Calculated properties

formula  space group  case  theory  surface energy [J m-2]
trigonal MgRhBi2  P-3m1, #164  (10-10)-oriented surface  DFT-r2SCAN  0.7
rhombohedral Zr3Ru4In  R-3m, #166  (11-23)-oriented surface  DFT-r2SCAN  2.3
In2AsP  P-4m2  (112) surface  DFT-r2SCAN  0.6
triclinic Bi24RhSb7S48  P1, #1  (010)-oriented surface  r2SCAN+rVV10  0.4
Y8Ni8RuBi7  F-43m  (110) surface  DFT-r2SCAN  1.1
orthorhombic ordered CuTe0.75Se0.25  Pmm2, #25  (001)-oriented surface  DFT-r2SCAN  0.0
CaIn3  Pm-3m  (100) surface  r2SCAN+rVV10  0.8
ZnF2  Pbcn  (010) surface  r2SCAN+rVV10  0.8